BaSnHfTiO₆ (space group F4̄3m)
functional: GGA-PBE
calculated band gap: 2.3 eV

WZ AlAs, +3% biaxial strain in the (0001) plane, other dimensions held
functional: GW (G0W0 from PBE)
calculated band gap: 2.0 eV
lab value: unstrained AlAs (F-43m): band gap 2.16 eV (298 K)

Ti8CN3 (space group P2/m), at 12 GPa
functional: GGA-PBE
calculated band gap: 0.0 eV

ordered Ba₀.₅Sr₀.₅HfO₃ (space group Fm3̄m)
functional: LDA (VWN)
calculated band gap: 3.6 eV